First-principles data

At the v2-sregTM level, HfGe₂ (P6₂22) shows a density of states within about 0.2 eV of the Fermi level of 0.361 states/eV per atom. At the r2SCAN level, the (110) face of La₅Ag₄Cu (P4/mmm) (7.8 Å film) shows a density of states within about 0.2 eV of the Fermi level of 1.018 states/eV per atom. At the r2SCAN level, the (110) face of TaPd (P4/mmm) (7.9 Å film) shows a density of states within about 0.2 eV of the Fermi level of 1.109 states/eV per atom. According to vdW-DF2, Pt4PdAu (P4/mmm) has a density of states within about 0.2 eV of the Fermi level of 1.450 states/eV per atom. At the r2SCAN level, the (110) face of Hf₃MoRu₂ (P4/mmm) (6.8 Å film) shows a density of states within about 0.2 eV of the Fermi level of 1.047 states/eV per atom. According to r2SCAN, the (010) surface of ZrPdSn (Pnma) (9.0 Å film) has a density of states within about 0.2 eV of the Fermi level of 0.763 states/eV per atom. According to HSE06, the (010) face of Sc₂Ni₂Zn (Immm) (5.1 Å film) has a density of states within about 0.2 eV of the Fermi level of 0.630 states/eV per atom. At the LDA level, the (010) face of Nb₂VSe₄ (C2/m) (8.6 Å film) (remark: not the ground state) shows a density of states within about 0.2 eV of the Fermi level of 0.691 states/eV per atom, a spin polarisation near the Fermi level of 38.62 % and a largest spin moment on one atom of 2.266 μB. According to vdW-DF-C09, Mo₈Cr (I4/mmm) has a density of states within about 0.2 eV of the Fermi level of 0.639 states/eV per atom. According to r2SCAN, Ag₇Cu₂ (R3̄) has a density of states within about 0.2 eV of the Fermi level of 0.257 states/eV per atom. According to PBEsol, the (100) face of Co₂Pt (C2/m) (3.9 Å film) has a density of states within about 0.2 eV of the Fermi level of 1.284 states/eV per atom, a spin polarisation near the Fermi level of -77.99 % and a largest spin moment on one atom of 2.020 μB. At the HSE06 level, a (100)-oriented film of RuZn₃ (about 7 Å thick) shows a density of states within about 0.2 eV of the Fermi level of 0.458 states/eV per atom. At the LDA level, the (100) face of In₃BiTe₄ (I4/mmm) (15.6 Å film) shows a density of states within about 0.2 eV of the Fermi level of 0.580 states/eV per atom. According to r²SCAN+SOC, the (100) face of Ag₂Sn (I4/mmm) (9.1 Å film) has a density of states within about 0.2 eV of the Fermi level of 0.304 states/eV per atom. At the WC level, the (100) face of NbPd (C2/m) (18.1 Å film) shows a density of states within about 0.2 eV of the Fermi level of 0.872 states/eV per atom. At the v2-sregTM level, a (001)-oriented film of VRh (about 13 Å thick (on the ordered crystal's own axes), with Ir for the outermost Rh) shows a density of states within about 0.2 eV of the Fermi level of 0.988 states/eV per atom. At the PBEsol level, the (010) surface of Zr2Ta2MoC5 (Imm2) (4.5 Å film) (remark: doubtful) shows a density of states within about 0.2 eV of the Fermi level of 0.362 states/eV per atom. At the HSE06 level, the (001) face of CrB-type SrGe (18.6 Å film) shows a density of states within about 0.2 eV of the Fermi level of 0.156 states/eV per atom. At the BEEF-vdW level, the (110) face of La₂AuGe (P4/mmm) (7.7 Å film) shows a density of states within about 0.2 eV of the Fermi level of 0.854 states/eV per atom. At the r²SCAN+SOC level, the (311) face of Sc₃Ga (Pm3̄m) (7.8 Å film) shows a density of states within about 0.2 eV of the Fermi level of 1.394 states/eV per atom. According to r2SCAN, the (001) face of TaPt₂ (I4/mmm) (8.4 Å film) has a density of states within about 0.2 eV of the Fermi level of 0.743 states/eV per atom. According to rev-vdW-DF2, a two-dimensional structure of GeSeTe (P3m1) (3 layers) has a density of states within about 0.2 eV of the Fermi level of 0.718 states/eV per atom. At the GAM level, the (110) surface of orthorhombic PtSi (Pnma) (7.6 Å film) shows a density of states within about 0.2 eV of the Fermi level of 0.372 states/eV per atom. According to GAM, the (001) face of HfAg (P4/nmm) (6.5 Å film) has a density of states within about 0.2 eV of the Fermi level of 2.148 states/eV per atom.